| Formula | Space group | System | Theory | Remark | Result |
|---|---|---|---|---|---|
| rock-salt MgO | - | hydrogen–hydrogen complex (H(i)–H(i)), defect charge 0, point group C3v | HSE06 at r²SCAN's lattice | the structure may be metastable in r2SCAN; the structure changed as it relaxed | bond length r(H–H) in the defect center (78-site supercell, one k point) 0.800 Å |
| h-BN | P63/mmc | hydrogen–hydrogen complex (H(i)–H(i)), at the measured lattice, charge 0, nearly C2h symmetry | HSE06 hybrid DFT | - | H–H bond length at the defect 0.735 Å |